Within GGA-PBEsol, Y$_{4}$Ir$_{3}$Au [P4/mmm, No. 123] (at 3 GPa) is found to have a calculated E$_{g}$ of 0.00 eV.
Within r²SCAN, HfV$_{2}$N$_{2}$ [Immm, No. 71] (cell parameters taken from HfTi$_{2}$N$_{2}$) is found to have an average distance from each atom to its closest neighbor of 2.077 Å and a mean distance between the vanadium site and the 4 closest atoms of 2.060 Å.
Within r2SCAN+SOC, CsErSe2 [R-3m] is found to have a magnetic moment of 0.74 Bohr magnetons per atom.
Within SevenNet-l3i5 (machine-learned potential), K$_{3}$SeO$_{4}$F [I4/mcm, No. 140] is found to have a volume of 18.0 Å³ per atom.
Within optB88-vdW, Y6ScInN8 [P2/m] (+1.6% uniaxial strain along [100]) is found to have a calculated E$_{g}$ of 0.50 eV.
Within PET-OMAD-S (machine-learned potential), Mg3RuPd2Si3 [P-62m] is found to have a Voigt–Reuss–Hill shear modulus of 55.33 GPa, a Hill-averaged Young's modulus of 145.0 GPa, an elastic modulus C$_{11}$ of 210.0 GPa, an elastic modulus C$_{12}$ of 113.6 GPa, an elastic modulus C$_{13}$ of 91.91 GPa and an elastic modulus C$_{33}$ of 155.4 GPa.
Sn6SSeTe4 [P-3m1] was studied in LC-ωPBE (remark: doubtful: the run may have ended in a false, metastable or unconverged electronic or spin state), where its calculated direct gap E$_{g}$,dir equals 0.793 eV.
Within r2SCAN+SOC, CaBePH [P3m1, No. 156] is found to have a m$_{h}$* (harmonic average over directions) of 0.447 mₑ.
Within PET-OMat-S (machine-learned potential), Eu$_{3}$SnZnTe$_{5}$ [R3m, No. 160] is found to have an elastic modulus C$_{11}$ of 41.03 GPa, an elastic modulus C$_{12}$ of 39.02 GPa, an elastic modulus C$_{13}$ of 27.80 GPa, an elastic modulus C$_{33}$ of 59.66 GPa and an elastic modulus C$_{44}$ of 4.20 GPa.
Within TASK, Kr [P6$_{3}$/mmc, No. 194] (under uniaxial strain of +2% in the [1$\bar{1}$00] direction) is found to have a calculated E$_{g}$ of 11.43 eV. When unstrained Kr (solid) is measured, the band gap is 11.6 eV (ionization to conduction band bottom).
Within PET-OMat-S (machine-learned potential), In2Al3As4Sb [Imm2] is found to have an E$_{f}$ of -0.30 eV per atom.
NaCuZrO$_{3}$ [Cmcm, No. 63] was studied in SevenNet-0 (machine-learned potential) (remark: without LO-TO splitting), where its highest optical phonon frequency at Γ equals 703 cm^-1.
Within GGA-PBEsol, RhIn$_{2}$ [Fm$\bar{3}$m, No. 225] is found to have a K$_{0}$ of 109 GPa.
Within GAM, W$_{3}$GaC$_{2}$ [P6$_{3}$/mmc, No. 194] is found to have a volume of 12.2 Å³ per atom.
Within r²SCAN, Hf$_{2}$Co$_{3}$Ni$_{4}$ [C2/m, No. 12] (under biaxial strain of -0.8% in the (010) plane) is found to have a DOS near E$_{F}$ (about ±0.2 eV) of 0.710 states/eV per atom, a spin polarization ratio near the Fermi energy of -30.32 %, a maximum local spin moment of 1.568 μ_B, an energy relative to the unstrained structure of 1.767 meV per atom and an average in-plane stress (tensile positive) of -2.678 GPa.
Within HSE06+D3, Hf$_{3}$PtSe$_{8}$ [P1, No. 1] is found to have a calculated direct gap E$_{g}$,dir of 1.154 eV.